{"formula": "O8Sn3Zn2", "sg": "#12", "xc": "WC", "volume [Å³ per atom]": 13}
{"formula": "manganese aluminum (MnAl)", "sg": "#221", "case": "(111) in-plane biaxial strain of +2%, no out-of-plane cell relaxation", "xc": "r2SCAN+SOC", "net magnetic moment [μB per atom]": 1.7}
{"formula": "Lu4Cu4O4SSe3", "sg": "P4mm", "xc": "DFT-r2SCAN", "remark": "without LO-TO splitting", "highest zone-center phonon frequency [cm⁻¹]": 628}
{"formula": "nickel disilicide (NiSi2)", "sg": "#58", "xc": "DFT-PBEsol", "remark": "without LO-TO splitting", "highest zone-center phonon frequency [cm⁻¹]": 427}
{"formula": "CNNb2Zr2", "sg": "#10", "xc": "SG4", "density of states within about 0.2 eV of the Fermi level [states/eV per atom]": 0.422}
{"formula": "FeB-type titanium monosilicide", "case": "+1% (001) biaxial strain", "xc": "PBEsol+DMFT", "largest lasting moment of a d shell in the paramagnet [μB]": 0.029, "largest instantaneous moment of a d shell [μB]": 1.637, "mass enhancement of the quasiparticles": 1.142}
{"formula": "AgCl3Mg", "sg": "#162", "xc": "DFT-r2SCAN", "volume [Å³ per atom]": 23}
{"formula": "In2O5Sr2", "sg": "#12", "xc": "PET-OMat-S (machine-learned potential)", "lowest optical phonon at the zone centre (negative if imaginary) [cm⁻¹]": 95.76, "mean lattice thermal conductivity at 300 K [W/(m K)]": 4.002, "mean lattice thermal conductivity at 300 K with a single isotope of each element [W/(m K)]": 4.005}